First-principles data

Al3RuSi2Zr3 in P-62m was studied in DFT-r2SCAN, where its Zr 4d electron count per atom (filled states) equals 3.1, its occupied Zr 4d band center relative to the Fermi level equals -2.58 eV, its Ru 4d electron count per atom (filled states) equals 7.6, its occupied Ru 4d band center relative to the Fermi level equals -2.66 eV, its Al 3p electron count per atom (filled states) equals 2.2 and its occupied Al 3p band center relative to the Fermi level equals -3.97 eV.
BaRh2(SeO3)4 in P2/c was studied in DFT-r2SCAN, where its electron effective mass in a direction tilted 11 degrees from the c axis equals 1.1 mₑ, its electron effective mass along the b axis equals 2.0 mₑ and its m_e* at 11° from the (100) plane normal equals 7.3 mₑ.
Within r²SCAN with spin–orbit coupling, K2O7Rb2V2 in C2/m is found to have a SOC-corrected r2SCAN band gap of 3.88 eV.
Within DFT-r2SCAN, Ga2Ni3Rh3 in Pmmm is found to have a bulk modulus B of 209 GPa.
Cs2KCu2F7 in I4/mmm was studied in r²SCAN+U, where its magnetic moment equals 0.00 Bohr magnetons per atom.
BaMo8O24Sr7 in P2 was studied in r²SCAN+U, where its energy above the ground-state hull equals 3 meV atom⁻¹ and its crystal density equals 6.10 g/cc.
Within r²SCAN+rVV10, Ba3S7Th in Imm2 is found to have an enthalpy of formation of -2.04 eV per atom.
Within r²SCAN+rVV10, I4N2Zr in P-1 is found to have a calculated min. direct gap of 0.63 eV and a calculated fundamental gap including spin–orbit effects of 0.46 eV.
AsCr6Ga in R-3 was studied in DFT-r2SCAN, where its second-order elastic constant C11 equals 177 GPa, its second-order elastic constant C12 equals 62.4 GPa, its second-order elastic constant C13 equals 27.9 GPa, its second-order elastic constant C33 equals 206 GPa, its second-order elastic constant C44 equals 45.2 GPa and its second-order elastic constant C14 equals 0.8 GPa.
langbeinite-type Be3Cd2F12Rb2 was studied in DFT-r2SCAN, where its enthalpy of formation equals -3.12 eV per atom.
BiLa3S6 in R-3 was studied in r²SCAN+rVV10, where its E(VB) − E(VB−1) equals 0.28 eV.
NbTa4 in I4/m was studied in DFT-r2SCAN, where its 450 nm reflectance equals 44 %, its 550 nm reflectance equals 38 %, its 633 nm reflectance equals 52 % and its 650 nm reflectance equals 58 %.